Calculated properties

Crystal & Space group & Case & Theory & Remark & E$_{form}$ [eV] \\
\hline
Sc$_{5}$As$_{4}$Se & I4/m & neutral $\mathrm{Sc_{i}}$, 30-atom cell, from the pure elements & PET-OMAD-S (machine-learned potential) & - & 4.07 \\
Pb$_{2}$SSe & P4/nmm & neutral $\mathrm{Se_{S}}$, 32-atom cell, from the pure elements & DFT (PBEsol) & - & 0.03 \\
NaLa$_{2}$FeO$_{6}$ & R-3 & neutral $\mathrm{Va_{La}}$, 30-atom cell, from the pure elements & DFT (PBEsol) & - & 12.39 \\
Nb$_{3}$SnS$_{6}$ & P6$_{3}$22 & neutral $\mathrm{Nb_{i}}$, 40-atom cell, from the pure elements & r²SCAN+D3(BJ) & - & 0.75 \\
Y$_{3}$MoC$_{3}$ & Cmcm & neutral $\mathrm{Mo_{Y}}$ (site 1 of 2), 28-atom cell, from the pure elements & PET-OMat-S (machine-learned potential) & - & 1.34 \\
LaScPd2 & P4/mmm & neutral La vacancy, 32-atom cell, from the pure elements & MACE-MPA-0 (machine-learned potential) & - & 0.93 \\
HfGe2Si3N8 & C2/m & neutral N vacancy (next to 2 Ge and 2 Si), 56-atom cell, from the pure elements & optB88-vdW & doubtful: it includes the strain energy of another functional's geometry & 3.68 \\
glaserite-type K$_{3}$NaMo$_{2}$O$_{8}$ & P-3m1 & neutral $\mathrm{F_{i}}$, 42-atom cell, from the pure elements & MS0 & doubtful: it includes the strain energy of another functional's geometry & -1.10 \\
half-Heusler HfRhAs & F-43m & neutral Hf vacancy, 24-atom cell, from the pure elements & r2SCAN meta-GGA & - & 4.65 \\
In2AlPAs2 & I-4m2 & neutral In vacancy, 30-atom cell, from the pure elements & BLYP+D3(BJ) & doubtful: it includes the strain energy of another functional's geometry & 3.77 \\
Rh$_{3}$NiAl$_{4}$ & P4/mmm & neutral $\mathrm{Rh_{Al}}$ (8-fold site), 32-atom cell, from the pure elements & PET-OMat-S (machine-learned potential) & - & 2.79 \\
SrAg$_{5}$Se$_{4}$ & Immm & neutral $\mathrm{Va_{Se}}$ (6-fold site), 30-atom cell, from the pure elements & HSE06 hybrid DFT & doubtful: it includes the strain energy of another functional's geometry & 1.56 \\
Cs3PdH5 & P4/mbm & neutral Cs vacancy (10-fold site), 36-atom cell, from the pure elements & HSE06 hybrid DFT & doubtful: it includes the strain energy of another functional's geometry & 3.23 \\
NaBa$_{2}$Ta$_{3}$O$_{9}$ & P-3m1 & neutral $\mathrm{Ta_{i}}$, 30-atom cell, from the pure elements & DFT (PBEsol) & - & 6.39 \\
Y$_{2}$Ni$_{4}$AuAs$_{3}$ & P-4m2 & neutral $\mathrm{Va_{Y}}$, 30-atom cell, from the pure elements & DFT (PBEsol) & - & 4.35 \\
Ag$_{3}$Zn$_{4}$Al$_{2}$ & C2/m & neutral $\mathrm{Va_{Zn}}$ (next to 6 Ag, 2 Al and 4 Zn), 36-atom cell, from the pure elements & DFT-LDA & doubtful: it includes the strain energy of another functional's geometry & 0.78 \\
Ti$_{2}$Mn$_{3}$Si & P6$_{3}$/mmc & neutral $\mathrm{Va_{Si}}$, 36-atom cell, from the pure elements & PET-OMat-S (machine-learned potential) & - & 3.84 \\
SrCaY4S8 & R3m & neutral Y vacancy (4-fold site), 28-atom cell, from the pure elements & DFT (PBEsol) & doubtful: the cells may differ in a second way, such as a distortion that only some of them made, so their differences needn't come from the stated change & 7.16 \\
VNCl4 & P-1 & neutral Cl-on-N antisite, 36-atom cell, from the pure elements & HSE06+D3(BJ) & doubtful: it includes the strain energy of another functional's geometry & -1.67 \\
Mo$_{4}$S$_{7}$Te & P3m1 & neutral $\mathrm{Va_{S}}$ (site 1 of 7), 36-atom cell, from the pure elements & HSE06+D3(BJ) & doubtful: it includes the strain energy of another functional's geometry & 3.92 \\
Ta$_{3}$TiC$_{2}$Sn$_{2}$ & P3m1 & neutral $\mathrm{N_{i}}$, 32-atom cell, from the pure elements & PET-OMat-S (machine-learned potential) & - & 1.32 \\
In3AlAs4 & P-4m2 & neutral In interstitial, 32-atom cell, from the pure elements & TPSS & doubtful: it includes the strain energy of another functional's geometry & 3.18 \\
TiSn$_{3}$S$_{6}$Te$_{2}$ & P3m1 & neutral $\mathrm{Te_{i}}$, 36-atom cell, from the pure elements & r2SCAN meta-GGA & doubtful: it includes the strain energy of another functional's geometry & 2.16 \\
HfNiGe & F-43m & neutral $\mathrm{Ni_{i}}$, 24-atom cell, from the pure elements & DFT (PBEsol) & - & 0.79 \\
LiAgAl2Se4 & I-4 & neutral Se vacancy, 32-atom cell, from the pure elements & HSE06 hybrid DFT & doubtful: it includes the strain energy of another functional's geometry & 3.42 \\
Ca$_{3}$Pd$_{2}$In$_{3}$Ge & P31m & neutral $\mathrm{In_{Ca}}$, 27-atom cell, from the pure elements & DFT-LDA & doubtful: it includes the strain energy of another functional's geometry & 1.39 \\
Y$_{3}$GaN & Pm-3m & neutral $\mathrm{Va_{Y}}$, 40-atom cell, from the pure elements & DFT-LDA & doubtful: it includes the strain energy of another functional's geometry & 2.47 \\
Ca$_{2}$Zn$_{2}$SiGe & P-6m2 & neutral $\mathrm{Va_{Zn}}$ (next to 3 Si), 24-atom cell, from the pure elements & MACE-MPA-0 (machine-learned potential) & - & 1.49 \\
portlandite (CaH$_{2}$O$_{2}$) & - & neutral $\mathrm{Va_{H}}$, 45-atom cell, from the pure elements & HSE06+D3(BJ) & doubtful: it includes the strain energy of another functional's geometry & 3.12 \\
GaAl$_{4}$As$_{2}$Sb$_{3}$ & P1 & neutral $\mathrm{Va_{Sb}}$ (next to 4 Al), 40-atom cell, from the pure elements & HSE06 hybrid DFT & doubtful: it includes the strain energy of another functional's geometry & 3.71 \\
MgCoCrS$_{4}$ & Imma & neutral $\mathrm{Va_{S}}$ (next to 2 Co, 1 Cr and 1 Mg), 28-atom cell, from the pure elements & DFT (PBEsol) & - & 2.69 \\
TcSi & P213 & neutral Si-on-Tc antisite, 32-atom cell, Tc-rich & DFT (PBEsol) & - & 2.66 \\